GaAlNBi (space group Pmm2) / r2SCAN meta-GGA / enthalpy of formation: -0.10 eV/atom
In2Ga3PAs4 (space group R3m), at a pressure of 2 GPa / GGA-PBEsol (remark: doubtful: the gap is so narrow that the bands may be crossed or inverted) / computed energy band gap: 0.09 eV
V2Cu2Al3Ge5 (space group Cmcm) / GGA-PBE / average volume per atom: 16.1 A^3/atom
Ag2Hf2O5 (space group P4/mmm) / DFT-LDA / enthalpy of formation: -2.46 eV/atom
CuLi2Sb (space group Fm-3m) / GGA-PBEsol (remark: without LO-TO splitting) / top zone-centre optical mode: 398 1/cm
TaVMoC2 (space group R3m) / PET-OMAD-S (machine-learned potential) (remark: without LO-TO splitting) / top zone-centre optical mode: 682 1/cm
ReO3-type WO3, uniaxially strained by +0.8% along [001] / SevenNet-l3i5 (machine-learned potential) (remark: without LO-TO splitting) / top zone-centre optical mode: 587 1/cm
GeSe, two-dimensional crystal, uniaxially strained in-plane by -1.6%, normal to a shortest lattice vector / GGA-PBE / conduction-band effective mass: 0.32 m_0